| Formula | Space group | Theory | Static dielectric constant ε_0 | experiment |
|---|---|---|---|---|
| BeN3Cl | C2/m | r2SCAN+rVV10 | 3.8 | - |
| Ta2CaO6 | P-3 | DFT (r2SCAN) | 18.9 | Ta2CaO6 (phase not stated): static permittivity 21.2 (microwave dielectric ceramic) |
| ZrLu2H2O4 | I4/mmm | DFT (r2SCAN) | 26.8 | - |
| CsClO3 | R3m | DFT (r2SCAN) | 5.3 | - |
| BaGeF6 | R-3m | DFT (r2SCAN) | 7.7 | - |
| MgKCl3 | P4/mbm | DFT (r2SCAN) | 10.2 | - |
| Th2GeN2Se2 | R-3m | DFT (r2SCAN) | 62.3 | - |
| AlAg2BS4 | I-4 | DFT (r2SCAN) | 8.5 | - |